First-principles data

Task: estimate the GGA-PBE result for Ti2TaMoSi4 in Pmm2.
Answer: calculated E<sub>gap</sub> 0.0 eV

Task: estimate the GGA-PBE result for Pb2CuCdO4 in P4/mmm, tetragonal (at p = 1.5 GPa).
Answer: unit-cell parameter a 3.840 Å, c-axis length 9.131 Å, density 8.071 g cm⁻³, average nearest-neighbor distance 2.116 Å, distance from cadmium to the closest atom in its first coordination shell 1.982 Å and largest Cd–ligand distance in the first coordination shell 1.982 Å

Q: What does LDA give for AlScP<sub>2</sub> in P3m1, no. 156?
A: The single-crystal elastic constant C13 is 63.04 GPa, the single-crystal elastic constant C33 is 107.6 GPa, the single-crystal elastic constant C44 is 8.95 GPa, the VRH Poisson's ratio is 0.402, the longitudinal acoustic velocity (polycrystalline average) is 6.270 km s⁻¹ and the transverse sound velocity v<sub>t</sub> of the polycrystalline aggregate is 2.540 km s⁻¹.

Task: estimate the GGA-PBEsol result for TeSe<sub>5</sub> in C2, no. 5 (under biaxial strain of +1.5% in the (010) plane).
Answer: calculated E<sub>gap</sub> 0.2 eV